According to optB86b-vdW, HgZnS2 (P3m1) has a computed band gap of 0.41 eV.

According to PBE0@PBE, NbTaLiNaO6 (R3) (1 + 1 superlattice) has a computed band gap of 5.87 eV.

According to DFT-PBEsol, Ag2InSn (P2/c) (2 + 2 superlattice) has a computed band gap of 0.00 eV.

At the PET-MAD-S 1.6 (machine-learned potential) level, ZnCd2Pt (Pmm2) shows a volume of 17.3 Å³ per atom.

According to DFT (LDA), a two-dimensional structure of WSSe (remark: doubtful) has an electron affinity of 3.49 eV.

At the DFT-PBE level, PtMnSe2 (Pmma) (remark: doubtful: it includes the strain energy of another functional's geometry) shows an energy of formation of -0.13 eV per atom.

At the r²SCAN+D3(BJ) level, a two-dimensional structure of GaInTe2 (remark: doubtful) shows an ionization potential of 5.51 eV.

At the HSE06@PBE level, a two-dimensional structure of tungsten(IV) selenide (two layers, turned 180°, Se over W) shows an electron affinity of 3.35 eV.

According to HSE06@PBE, a two-dimensional structure of GaInS2 has a computed smallest direct gap of 2.944 eV.

At the PET-MAD-S 1.6+D3(BJ) (machine-learned potential) level, Zn2CdMgS3Te (Pmm2) (3 + 3 superlattice) shows an energy of formation of -1.01 eV per atom.

At the DFT-PBEsol level, hafnium orthosilicate (Cmmm) shows an energy of formation of -3.06 eV per atom. Experiment gives HfSiO4 (hafnon (zircon structure), I41/amd) a formation enthalpy of -2050.6 kJ/mol (298 K, drop solution calorimetry).

According to PBE+SOC, Nb6InMg (Pm-3) (1 + 1 superlattice) has a computed band gap of 0.00 eV.

According to PBEsol+D3(BJ), a two-dimensional structure of Al2TeSe (two layers, parallel, Se over Te) (remark: doubtful) has an electron affinity of 3.79 eV.

According to DFT-PBEsol, a sheet of IrO2 (two layers, turned 180°, O over O) has a work function of 6.42 eV.

According to MACE-MPA-0+D3(BJ) (machine-learned potential), In4Sb3As (Cm) has an energy of formation of -0.07 eV per atom.

According to HSE06@PBE, a two-dimensional structure of Ga2SeS (two layers, parallel, S over Se) has a computed smallest direct gap of 2.728 eV.